Simulation summary

r²SCAN + SOC gives F₆FrK₅ in C2/m a SOC-induced valence-band spin splitting of 0.00 meV, a valence-band spin-splitting coefficient α of 0.00 eV Å, a conduction-band spin splitting Δ_c of 0.00 meV and a spin-splitting parameter α of the conduction band of 0.00 eV Å.
r²SCAN gives Ag₃CaGa₂ in Cmmm (remark: metallic, and in good metals electrons carry most of the heat) a κ_el at room temperature from the Wiedemann–Franz relation of 42 W/m·K, a bulk/shear modulus ratio of 2.29, a longitudinal elastic wave velocity (v_l) of 4.10 km s⁻¹, a transverse sound velocity of 2.15 km s⁻¹, a mean acoustic wave velocity of 2.41 km s⁻¹, a Debye temperature θ_D of 266 K and a minimum phonon thermal conductivity of 0.65 W/m·K.
r²SCAN gives LiVPt6 in P4/mmm a formation enthalpy of -0.5 eV/atom.
r²SCAN+rVV10 predicts that CeErSe3 in Cmcm (remark: 4f levels left out) has a mass density of 6.85 g/cm³ and a net magnetic moment excluding Er 4f moments of 1 μB per formula unit.
r²SCAN+U predicts that MnO₁₆P₄Sb₃ in Pm has an occupation n_3d per Mn atom of 4.9, a normalized first moment of the occupied Mn 3d projected density of states about E_F of -3.96 eV, an occupation n_5s per Sb atom of 1.7, a normalized first moment of the occupied Sb 5s projected density of states about E_F of -6.55 eV, an occupation n_5p per Sb atom of 1.4 and a normalized first moment of the occupied Sb 5p projected density of states about E_F of -5.37 eV.
r²SCAN gives GaLi₃O₄Rb₂ in Ibam a calculated bandgap energy of 4.4 eV.
r²SCAN gives NiRbS₃V in P2₁/m a site-projected magnetic moment of Ni of -0.91 Bohr magnetons and a site-projected magnetic moment of V of 1.40 Bohr magnetons.
r²SCAN predicts that CuPbTm in P6₃mc has an occupation n_5d per Tm atom of 2.2, a normalized first moment of the occupied Tm 5d projected density of states about E_F of -2.73 eV, an occupation n_3d per Cu atom of 9.7, a normalized first moment of the occupied Cu 3d projected density of states about E_F of -3.55 eV, an occupation n_6s per Pb atom of 1.5 and a normalized first moment of the occupied Pb 6s projected density of states about E_F of -9.61 eV.